Within rev-vdW-DF2, Hf(NH3)Cp2 adsorbed on Hf/N-terminated HfN(100) (remark: some starts fell apart, so it may be short-lived) is found to have a shortest Hf–N bond length between adsorbate and surface of 2.19 Å, a shortest Hf_ads–Hf_surf distance of 3.11 Å, a shortest C–Hf bond length between adsorbate and surface of 2.37 Å, a shortest H–Hf bond length between adsorbate and surface of 2.29 Å, a longest hafnium-carbon bond length in the adsorbate of 2.60 Å and a largest C-C bond length inside the adsorbate of 1.55 Å.